## ZrMn$_{2}$ Laves phase
DFT-PBEsol results
magnetic moment per atom: 0.32 μ_B/atom

## trigonal VSeTe (P$\bar{3}$m1, no. 164)
DFT (r2SCAN) results
magnetic moment per atom: 0.32 μ_B/atom